We ran r²SCAN on an O atom (bonded to 2 In, 1 Ga and 1 Zn; 3.85 Å from the defect) at interstitial H (charge +1; as a hydroxyl; nearest metals In at 2.5 Å, In at 2.6 Å, In at 2.6 Å, In at 2.7 Å and Ga at 2.8 Å) in amorphous multicomponent oxide with In, Ga and Zn cations in a mole ratio of 4:1:1 (remark: such values missed their lab check; a learned potential made the glass) and found that its ¹⁷O quadrupole coupling constant (C_Q) is -3.39 MHz and its asymmetry parameter of the nuclear quadrupole interaction is 0.75.

We ran HSE06 on r²SCAN geometries on an O atom (bonded to 2 Ga and 1 Zn; to 2 Ga and 2 Zn without the defect; 3.39 Å from the defect) at two interstitial H from a split H2 (charge 0; as one H on metal and a hydroxyl; the metals nearest to either H are Zn at 1.6 Å, Ga at 2.5 Å, Zn at 2.5 Å, Ga at 3.2 Å and In at 3.7 Å) in low-density amorphous InGaZnO4 (4.75 g/cm³) (remark: such values missed their lab check; a learned potential made the glass) and found that its ¹⁷O quadrupole coupling constant (C_Q) is 4.43 MHz.

When an O atom (bonded to 1 Ga and 2 Zn; 3.36 Å from the defect) at an O vacancy holding one H (charge -1; as H on metal; the missing O was bonded to 3 Ga and 1 Zn; nearest metals Ga at 1.6 Å, Ga at 1.7 Å, Ga at 2.3 Å, Zn at 2.6 Å and Ga at 3.4 Å) in amorphous Ga-Zn mixed oxide with a molar Ga-to-Zn ratio of 5:1 is calculated with LAK on r²SCAN geometries (remark: such values missed their lab check; a learned potential made the glass; metals trap two of the electrons), the ¹⁷O quadrupole coupling constant (C_Q) is 4.64 MHz.

We ran r²SCAN on an O atom (bonded to 2 Ga and 1 Zn; 1.70 Å from the defect) at interstitial H (charge +1; as a hydroxyl; nearest metals Ga at 2.6 Å, Ga at 2.6 Å, In at 2.7 Å, Zn at 2.8 Å and Ga at 2.8 Å) in amorphous multicomponent oxide with In, Ga and Zn cations in a mole ratio of 2:3:1 (remark: such values missed their lab check; a learned potential made the glass; includes a lasting rearrangement of the glass) and found that its ¹⁷O quadrupole coupling constant (C_Q) is 3.71 MHz and its asymmetry parameter of the nuclear quadrupole interaction is 0.37.

We ran HSE06 on r²SCAN geometries on an O atom (bonded to 4 In and 1 Zn; to 3 In and 1 Zn without the defect; 3.74 Å from the defect) at an O vacancy (charge +2; the missing O was bonded to 3 In; nearest metals In at 2.4 Å, In at 2.5 Å, Zn at 2.8 Å, In at 3.2 Å and In at 3.4 Å) in amorphous In-Zn oxide (In:Zn = 2:1) (remark: such values missed their lab check; a learned potential made the glass; the sign means little, as η is near 1) and found that its ¹⁷O quadrupole coupling constant (C_Q) is -1.63 MHz.

We ran r²SCAN on an O atom (bonded to 3 Ga at 1.81 to 1.92 Å) in amorphous Ga-Zn mixed oxide with a molar Ga-to-Zn ratio of 2:1 (defect-free, quenched sample 7) (remark: such values missed their lab check; a learned potential made the glass) and found that its ¹⁷O quadrupole coupling constant (C_Q) is 5.30 MHz and its asymmetry parameter of the nuclear quadrupole interaction is 0.11.

We ran HSE06 on r²SCAN geometries on an O atom (bonded to 3 In; 2.47 Å from the defect) at an O vacancy (charge 0; the missing O was bonded to 3 In and 1 Ga; nearest metals In at 1.5 Å, Ga at 1.8 Å, In at 2.3 Å, In at 2.4 Å and Zn at 3.0 Å) in amorphous In-Ga-Zn oxide (In:Ga:Zn = 3:1:2) (remark: such values missed their lab check; a learned potential made the glass; it may ionize in a larger cell) and found that its ¹⁷O quadrupole coupling constant (C_Q) is 4.19 MHz.

We ran LAK on r²SCAN geometries on an O atom (bonded to 1 In and 2 Ga; 3.18 Å from the defect) at interstitial H (charge -1; as a hydroxyl; nearest metals Ga at 2.3 Å, Zn at 2.6 Å, Ga at 2.6 Å, In at 2.8 Å and Zn at 2.9 Å) in amorphous In-Ga-Zn oxide (In:Ga:Zn = 1:4:1) (remark: such values missed their lab check; a learned potential made the glass; metals trap two of the electrons, and in HSE06 such forms are almost never as stable as charge +1; includes a lasting rearrangement of the glass) and found that its ¹⁷O quadrupole coupling constant (C_Q) is 4.49 MHz.

When an O atom (bonded to 3 In and 1 Zn; 2.78 Å from the defect) (the lower in coupling of 2 such) at an O vacancy (charge 0; the missing O was bonded to 3 In; nearest metals In at 1.5 Å, In at 1.9 Å, In at 2.7 Å, In at 2.8 Å and Zn at 2.9 Å) in amorphous In-Zn mixed oxide with a molar In-to-Zn ratio of 5:1 is calculated with r²SCAN (remark: such values missed their lab check; a learned potential made the glass), the ¹⁷O quadrupole coupling constant (C_Q) is 1.26 MHz and the asymmetry parameter of the nuclear quadrupole interaction is 0.52.

When an O atom (bonded to 2 In and 1 Ga; 3.47 Å from the defect) at interstitial H (charge -1; as a hydroxyl; nearest metals Ga at 2.5 Å, In at 2.7 Å, In at 2.9 Å, In at 2.9 Å and In at 2.9 Å) in amorphous multicomponent oxide with In, Ga and Zn cations in a mole ratio of 10:1:1 is calculated with LAK on r²SCAN geometries (remark: such values missed their lab check; a learned potential made the glass; metals trap two of the electrons, and in HSE06 such forms are almost never as stable as charge +1), the ¹⁷O quadrupole coupling constant (C_Q) is 3.48 MHz.

When an O atom (bonded to 1 In and 3 Zn; 3.08 Å from the defect) at an O vacancy with one H 3.9 Å away (charge -1; as H on metal; the missing O was bonded to 1 In and 3 Zn; the metals nearest to the vacant site are In at 1.7 Å, Zn at 1.8 Å, In at 2.4 Å, In at 2.5 Å and Zn at 3.2 Å) in amorphous In-Zn mixed oxide with a molar In-to-Zn ratio of 1:2 is calculated with HSE06 on r²SCAN geometries (remark: such values missed their lab check; a learned potential made the glass; it may ionize in a larger cell; metals trap two of the electrons, and in HSE06 such forms are almost never as stable as charge +1; includes a lasting rearrangement of the glass), the ¹⁷O quadrupole coupling constant (C_Q) is 2.44 MHz.

We ran HSE06 on r²SCAN geometries on an O atom (bonded to 3 In and 1 Ga; 3.96 Å from the defect) at an O vacancy (charge +2; the missing O was bonded to 3 In and 1 Zn; nearest metals In at 2.3 Å, In at 2.3 Å, Zn at 2.5 Å, In at 2.5 Å and Ga at 3.4 Å) in amorphous multicomponent oxide with In, Ga and Zn cations in a mole ratio of 3:2:1 (remark: such values missed their lab check; a learned potential made the glass; includes a lasting rearrangement of the glass) and found that its ¹⁷O quadrupole coupling constant (C_Q) is -2.90 MHz.

We ran r²SCAN on an O atom (bonded to 4 In at 2.06 to 2.33 Å) in am-In2O3 (defect-free, quenched sample 6) (remark: such values missed their lab check; a learned potential made the glass) and found that its ¹⁷O quadrupole coupling constant (C_Q) is -2.43 MHz and its asymmetry parameter of the nuclear quadrupole interaction is 0.47.

We ran r²SCAN on an O atom (bonded to 3 Ga at 1.86 to 1.94 Å) in amorphous In-Ga oxide (In:Ga = 1:5) (defect-free, quenched sample 3) (remark: such values missed their lab check; a learned potential made the glass) and found that its ¹⁷O quadrupole coupling constant (C_Q) is 4.96 MHz and its asymmetry parameter of the nuclear quadrupole interaction is 0.28.

We ran HSE06 on r²SCAN geometries on an O atom (bonded to 2 Ga and 1 Zn; 3.81 Å from the defect) at an O vacancy (charge +2; the missing O was bonded to 1 In, 2 Ga and 1 Zn; nearest metals In at 2.2 Å, Ga at 2.3 Å, Ga at 2.3 Å, Zn at 2.4 Å and Ga at 3.2 Å) in amorphous In-Ga-Zn oxide (In:Ga:Zn = 1:2:1) (remark: such values missed their lab check; a learned potential made the glass; includes a lasting rearrangement of the glass) and found that its ¹⁷O quadrupole coupling constant (C_Q) is 5.90 MHz.

When an O atom (bonded to 2 In and 1 Ga at 1.88 to 2.25 Å) in amorphous In-Ga-Zn oxide (In:Ga:Zn = 2:1:1) (defect-free, quenched sample 8) is calculated with HSE06 on r²SCAN geometries (remark: such values missed their lab check; a learned potential made the glass), the ¹⁷O quadrupole coupling constant (C_Q) is 3.53 MHz.

We ran r²SCAN on an O atom (bonded to 1 Ga and 3 Zn; 2.64 Å from the defect) at an O vacancy with one H 3.7 Å away (charge -1; as H on metal; the missing O was bonded to 1 In, 1 Ga and 2 Zn; the metals nearest to the vacant site are Zn at 1.6 Å, In at 2.0 Å, In at 2.2 Å, Zn at 2.3 Å and Ga at 3.0 Å) in amorphous multicomponent oxide with In, Ga and Zn cations in a mole ratio of 4:2:3 (remark: such values missed their lab check; a learned potential made the glass; it may ionize in a larger cell; metals trap two of the electrons, and in HSE06 such forms are almost never as stable as charge +1) and found that its ¹⁷O quadrupole coupling constant (C_Q) is 3.84 MHz and its asymmetry parameter of the nuclear quadrupole interaction is 0.36.

We ran LAK on r²SCAN geometries on an O atom (bonded to 2 In and 2 Ga; to 1 In and 2 Ga without the defect; 3.56 Å from the defect) at an O vacancy holding one H (charge -1; as H on metal; the missing O was bonded to 3 In and 1 Ga; nearest metals Ga at 1.9 Å, In at 2.4 Å, In at 2.6 Å, In at 2.7 Å and In at 3.1 Å) in amorphous In-Ga oxide (In:Ga = 1:1) (remark: such values missed their lab check; a learned potential made the glass; it may ionize in a larger cell; metals trap two of the electrons, and in HSE06 such forms are almost never as stable as charge +1; includes a lasting rearrangement of the glass) and found that its ¹⁷O quadrupole coupling constant (C_Q) is -3.80 MHz.

We ran LAK on r²SCAN geometries on an O atom (bonded to 1 In and 3 Zn; 3.87 Å from the defect) at an O vacancy with one H 2.0 Å away (charge -1; as H on metal; the missing O was bonded to 3 In and 1 Zn; the metals nearest to the vacant site are Zn at 1.5 Å, In at 2.0 Å, In at 2.3 Å, In at 2.8 Å and In at 3.0 Å) in amorphous In-Zn mixed oxide with a molar In-to-Zn ratio of 1:1 (remark: such values missed their lab check; a learned potential made the glass; it may ionize in a larger cell; metals trap two of the electrons, and in HSE06 such forms are almost never as stable as charge +1) and found that its ¹⁷O quadrupole coupling constant (C_Q) is -2.45 MHz.

When an O atom (bonded to 3 In and 1 Ga at 1.85 to 2.54 Å) in amorphous In-Ga mixed oxide with a molar In-to-Ga ratio of 2:1 (defect-free, quenched sample 7) is calculated with HSE06 on r²SCAN geometries (remark: such values missed their lab check; a learned potential made the glass), the ¹⁷O quadrupole coupling constant (C_Q) is 3.65 MHz.

When an O atom (bonded to 1 Ga and 2 Zn; 2.74 Å from the defect) at an O vacancy holding one H (charge +1; as H on metal; the missing O was bonded to 2 Ga and 1 Zn; nearest metals Ga at 1.6 Å, Ga at 2.0 Å, Zn at 2.5 Å, Zn at 3.1 Å and Zn at 3.3 Å) in amorphous Ga-Zn oxide (Ga:Zn = 1:1) is calculated with HSE06 on r²SCAN geometries (remark: such values missed their lab check; a learned potential made the glass), the ¹⁷O quadrupole coupling constant (C_Q) is 5.63 MHz.

When an O atom (bonded to 1 In and 3 Zn; 3.00 Å from the defect) at an O vacancy with one H 3.4 Å away (charge -1; as H on metal; the missing O was bonded to 4 Zn; the metals nearest to the vacant site are In at 1.8 Å, Zn at 1.9 Å, Zn at 1.9 Å, Zn at 2.7 Å and Zn at 3.1 Å) in amorphous In-Zn oxide (In:Zn = 1:3) is calculated with LAK on r²SCAN geometries (remark: such values missed their lab check; a learned potential made the glass; it may ionize in a larger cell; metals trap two of the electrons, and in HSE06 such forms are almost never as stable as charge +1), the ¹⁷O quadrupole coupling constant (C_Q) is 2.06 MHz.

We ran LAK on r²SCAN geometries on an O atom (bonded to 4 Zn; 2.82 Å from the defect) at an O vacancy (charge 0; the missing O was bonded to 4 Zn; nearest metals Zn at 1.7 Å, Zn at 1.8 Å, Zn at 1.9 Å, Zn at 2.1 Å and Zn at 3.2 Å) in amorphous In-Zn oxide (In:Zn = 1:5) (remark: such values missed their lab check; a learned potential made the glass; it may ionize in a larger cell; the sign means little, as η is near 1) and found that its ¹⁷O quadrupole coupling constant (C_Q) is 2.13 MHz.

When an O atom (bonded to 2 Ga; 3.88 Å from the defect) at interstitial H (charge -1; as H on metal; nearest metals Ga at 1.5 Å, Ga at 2.6 Å, Ga at 3.4 Å, Ga at 3.4 Å and Ga at 3.5 Å) in am-Ga2O3 is calculated with LAK on r²SCAN geometries (remark: such values missed their lab check; a learned potential made the glass; usually not the lowest form at this charge), the ¹⁷O quadrupole coupling constant (C_Q) is -6.18 MHz.

We ran r²SCAN on an O atom (bonded to 1 Ga and 2 Zn at 1.83 to 2.00 Å) in amorphous Ga-Zn mixed oxide with a molar Ga-to-Zn ratio of 1:2 (defect-free, quenched sample 7) (remark: such values missed their lab check; a learned potential made the glass) and found that its ¹⁷O quadrupole coupling constant (C_Q) is 3.27 MHz and its asymmetry parameter of the nuclear quadrupole interaction is 0.80.

We ran HSE06 on r²SCAN geometries on an O atom (bonded to 3 In; 2.74 Å from the defect) at an O vacancy holding one H (charge -1; as H on metal; the missing O was bonded to 2 In and 2 Zn; nearest metals Zn at 1.7 Å, In at 1.9 Å, Zn at 2.2 Å, In at 2.4 Å and Zn at 3.3 Å) in amorphous multicomponent oxide with In, Ga and Zn cations in a mole ratio of 3:1:1 (remark: such values missed their lab check; a learned potential made the glass; it may ionize in a larger cell; metals trap two of the electrons, and in HSE06 such forms are almost never as stable as charge +1) and found that its ¹⁷O quadrupole coupling constant (C_Q) is 4.85 MHz.

We ran r²SCAN on an O atom (bonded to 1 In, 1 Ga and 1 Zn; 3.47 Å from the defect) at an O vacancy holding one H (charge -1; as H on metal; the missing O was bonded to 1 Ga and 2 Zn; nearest metals Zn at 1.4 Å, Ga at 1.8 Å, Zn at 2.0 Å, Zn at 3.4 Å and In at 3.6 Å) in amorphous multicomponent oxide with In, Ga and Zn cations in a mole ratio of 1:1:4 (remark: such values missed their lab check; a learned potential made the glass; it may ionize in a larger cell; metals trap two of the electrons, and in HSE06 such forms are almost never as stable as charge +1) and found that its ¹⁷O quadrupole coupling constant (C_Q) is -3.29 MHz and its asymmetry parameter of the nuclear quadrupole interaction is 0.69.

When an O atom (bonded to 1 Ga and 2 Zn; 3.06 Å from the defect) at an O vacancy (charge 0; the missing O was bonded to 2 Ga and 1 Zn; nearest metals Ga at 1.3 Å, Ga at 1.5 Å, Zn at 2.6 Å, Zn at 3.1 Å and Zn at 3.1 Å) in amorphous Ga-Zn oxide (Ga:Zn = 1:5) is calculated with r²SCAN (remark: such values missed their lab check; a learned potential made the glass), the ¹⁷O quadrupole coupling constant (C_Q) is 3.69 MHz and the asymmetry parameter of the nuclear quadrupole interaction is 0.35.

We ran HSE06 on r²SCAN geometries on an O atom (bonded to 2 In and 1 Zn at 1.95 to 2.13 Å) in amorphous multicomponent oxide with In, Ga and Zn cations in a mole ratio of 2:1:2 (defect-free, quenched sample 7) (remark: such values missed their lab check; a learned potential made the glass) and found that its ¹⁷O quadrupole coupling constant (C_Q) is 3.65 MHz.

We ran r²SCAN on an O atom (bonded to 2 In and 2 Zn; 3.98 Å from the defect) at interstitial H (charge +1; as a hydroxyl; nearest metals Ga at 2.4 Å, Zn at 2.5 Å, Ga at 2.7 Å, Zn at 2.8 Å and In at 2.9 Å) in amorphous In-Ga-Zn oxide (In:Ga:Zn = 1:1:2) (remark: such values missed their lab check; a learned potential made the glass) and found that its ¹⁷O quadrupole coupling constant (C_Q) is 2.14 MHz and its asymmetry parameter of the nuclear quadrupole interaction is 0.51.

When an O atom (bonded to 1 Ga and 3 Zn; 3.96 Å from the defect) at an O vacancy holding one H (charge +1; as H on metal; the missing O was bonded to 1 Ga and 3 Zn; nearest metals Ga at 1.7 Å, Zn at 2.0 Å, Zn at 2.1 Å, Zn at 2.6 Å and Zn at 3.4 Å) in amorphous multicomponent oxide with In, Ga and Zn cations in a mole ratio of 1:3:6 is calculated with HSE06 on r²SCAN geometries (remark: such values missed their lab check; a learned potential made the glass; the sign means little, as η is near 1), the ¹⁷O quadrupole coupling constant (C_Q) is -2.84 MHz.

We ran r²SCAN on an O atom (bonded to 3 In and 1 Ga at 2.01 to 2.28 Å) in amorphous In-Ga mixed oxide with a molar In-to-Ga ratio of 3:1 (defect-free, quenched sample 5) (remark: such values missed their lab check; a learned potential made the glass) and found that its ¹⁷O quadrupole coupling constant (C_Q) is 2.62 MHz and its asymmetry parameter of the nuclear quadrupole interaction is 0.27.